Computed values

Calculations on trigonal BaIrPdO$_6$ (space group P312, trigonal) with DFT (r2SCAN) (remark: doubtful: it includes the strain energy of another functional's geometry) yield an energy of formation of -1.27 eV/atom. With DFT (PBEsol), we obtain for monoclinic Ca$_3$Y$_3$P$_3$Te$_2$S (space group Cm, monoclinic) an energy of formation of -1.64 eV/atom. Calculations on a (100) film of CaBi2F8 (about 8 Å thick (on the ordered crystal's own axes), with Cl for the outermost F) with DFT (PBEsol) yield an electron affinity of 4.77 eV. With hybrid DFT (HSE06), we obtain for the (001) surface of LiCaAs (space group Pnma) (7.8 Å film) a mean distance to the nearest neighbour of 2.647 Å, a distance between the film's outermost nuclei of 6.632 Å and a shortest distance between two atoms of 2.488 Å. Calculations on a sheet of triclinic SbP (space group P$\bar{1}$, triclinic) (thickness of 2 layers) with HISS+SOC yield a calculated band gap of 0.00 eV. With SCAN+rVV10, we obtain for cubic ScNi$_4$Au (space group F$\bar{4}$3m, cubic) a calculated band gap of 0.00 eV. Calculations on a tetragonal Ag$_2$Zn$_2$Sn(101) slab (space group P4/mbm, tetragonal) (slab thickness = 10.7 Å) with HSE12s (remark: doubtful) yield a density of states within about 0.2 eV of the Fermi level of 0.245 states/eV per atom. With DFT (PBEsol), we obtain for a bismuth dopant on a tellurium site (site 3 of 7) in triclinic ordered Sn$_{0.25}$Ge$_{0.75}$Se$_{0.125}$Te$_{0.875}$ (space group P1, triclinic) (1 out of 14) a lattice constant a of 4.175 Å, a lattice constant b of 7.477 Å, a lattice constant c of 13.95 Å, a mean distance from the doped site to its 6 nearest neighbours of 2.999 Å and a change in volume per atom of -0.524 %.